{"compound": "In6Ga6As2PSb9", "space_group": "P1", "method": "r2SCAN meta-GGA", "enthalpy of mixing ΔH_mix from the Cm end members In2Ga2AsSb3 and In2Ga2PSb3 [meV per atom]": 0.227}